Calculated properties

RPBE on rescaled r2SCAN geometries predicts that Al3Ir (P6_3/mmc) (remark: not checked against measurements) has a bulk Sharvin conductance per unit area in the [2-1-10] direction at room temperature of 0.259 ×10¹⁵ S/m².
HISS gives the O-decorated V_N near the interface between Si3N4 and the polar Al0.25Ga0.75N surfaces (in Al0.25Ga0.75N, 1.4 Å from the metal-polar Al0.25Ga0.75N(0001)/Si3N4 interface (no. 1)) (remark: one site in one model; not checked against measurements) an energy required to remove the O atom to a free neutral atom at fixed defect charge +1 of 8.06 eV, an energy required to remove the O atom to a free neutral atom at fixed defect charge -1 of 6.92 eV, a binding energy of O in the p-type limit (E_F at the Al0.25Ga0.75N VBM, free-atom reference, positive if bound) of 5.89 eV, an energy released on binding a free O atom with the Fermi level in the middle of the Al0.25Ga0.75N band gap of 8.06 eV and a BE w.r.t. free O atom (positive = bound, E_F at Al0.25Ga0.75N CB edge) of 6.92 eV.
r2SCAN gives Br trapped at a vacancy of Al in Ni3Al (Pm-3m) (Br next to 12 Ni, including the vacancy's formation, Br taken from HBr with release of H2, removed Al referred to the pure element) (remark: not checked against measurements; run without spin, though r2SCAN would give the crystal moments) a solution energy E_sol excluding zero-point energy of 4.87 eV and a ZPE-corrected solution energy of 4.86 eV.
r2SCAN predicts that a Ge vacancy near the interface of SiO2 on relaxed Si0.25Ge0.75(001) (2.1 Å into the Si0.25Ge0.75 from interface 2, at a site bonded to 2 Ge + 2 Si, Fermi level at the VBM of Si0.25Ge0.75, against Ge) (remark: one site in one model; not converged with the cell's size; not checked against measurements) has a defect formation energy in charge state +1 of 3.01 eV and a defect formation energy in charge state 0 of 2.60 eV.
PBEsol predicts that Mn substituting for Si at the Σ9 (221)[1-10] symmetric tilt grain boundary in fluorite CoSi2 (0.79 solute atoms per nm²) (remark: not checked against measurements) has an E_seg at the most stable site vs. the same site type in bulk CoSi2 (negative if bound) of -1.15 eV.
LDA predicts that polar orthorhombic (Pca21) Hf0.5Zr0.5O2 with Sc on 3.12% of the cation sites and F on 1.56% of the anion sites (stress-free, one quasi-random Zr16Hf15ScO63F cell, uniform polarization reversal with oxygen crossing the cation planes, through Pbcm) (remark: not checked against measurements) has a ferroelectric switching energy barrier of 144.2 meV per formula unit, a ΔE between final and initial polarization states, E_final − E_initial, with dopants kept on their original sites of 0.4 meV per formula unit and a spontaneous polarization P_s (half the switched charge along c) of 65.9 μC/cm2.
r2SCAN+rVV10 gives the reaction SiH4(g) → SiH3* + H* (dissociative adsorption) at two top atoms that face each other across a trough (bare Si and bare Si) on Si(110) surface with all other surface sites capped by H (1.25 nm² surface cell) a bond distance of the new Si-Si bond in the product state of 2.36 Å and a product-state bond length of the newly formed H–Si bond of 1.49 Å.
r2SCAN+rVV10//rev-vdW-DF2 gives the splitting of surface-bound Si3H8 into surface-bound SiH3SiH2SiH2 and one hydrogen adatom on the Si termination of C54-TiSi2(111) precovered with C6H6 at an areal density of 1.7 nm⁻² (surface cell area 1.82 nm²) (remark: the same calculation in rev-vdW-DF2 missed its lab check on clean surfaces' barriers; the saddle is mainly another motion than the bond's breaking) a transition-state energy relative to the gas-phase reactant of -0.93 eV.